Calculated properties

Compound	Case	Theory	Remark	Result
adsorbate-free NiAl(110)	ordered monolayer of the alcohol C8H18O (R-OH → RO* + ½ H2, R = octyl)	optB88-vdW on rev-vdW-DF2 geometries	this kind of calculation missed its lab check	packing density with the lowest energy per molecule (out of 3.46 and 4.33) 4.33 molecules/nm²
pristine Ag(111)	ordered monolayer of the phosphonic acid C7H9O3P (R-PO(OH)2 → RPO3H* + ½ H2, R = benzyl)	optB88-vdW on rev-vdW-DF2 geometries	this kind of calculation missed its lab check	packing density with the lowest energy per molecule (out of 3.47, 3.97 and 4.63) 4.63 molecules/nm²
pristine (110) surface of rutile TiO2	ordered monolayer of the carboxylic acid C12H25NO2 (R-COOH → RCOO* + H*, R = 11-aminoundecyl, H* on a surface anion)	BEEF-vdW on rev-vdW-DF2 geometries	this kind of calculation missed its lab check; sensitive to the slab's thickness; at one density or more, not every molecule is bonded to the surface; at one density or more, protons moved, so the layer isn't quite the equation's product	packing density with the lowest energy per molecule (out of 2.61, 3.49 and 5.23) 2.61 molecules/nm²
pristine Ni(111)	ordered monolayer of the thiol C11H22S (R-SH → RS* + ½ H2, R = undec-10-enyl)	optB88-vdW on rev-vdW-DF2 geometries	this kind of calculation missed its lab check	packing density with the lowest energy per molecule (out of 3.85, 4.81 and 5.5) 5.50 molecules/nm²